Calculated properties

Task: estimate the r2SCAN+rVV10 result for tetragonal P42/nmc HfO2 with In and Nb substituting 12.5% and 12.5% of the cations, respectively (no applied stress, one SQS realization with cell contents Hf24In4Nb4O64) (remark: the tetragonal cell is distorted, and is tetragonal only on average).
Answer: ρ 9.521 g cm⁻³ and effective IR-active phonon frequency 204 cm-1

Q: What does LC-ωPBE give for a Si dangling bond (backed by two Ge and one Si) near the interface of HfO2/SiO2 on Si0.75Ge0.25(001) strained to Si (0.6 Å into the Si0.75Ge0.25 from interface 4, the lower (001) face of Si0.75Ge0.25 against SiO2, total charge 0, reaction: Si• + NH3 → Si-NH2 + H) (remark: one path at one site in one model; the bonds that change differ from those named; the released atom ends up bonded, not free; not checked against measurements)?
A: The forward reaction barrier is 1.47 eV, the reverse reaction barrier is 0.66 eV and the energy of reaction (final minus initial state) is 0.81 eV.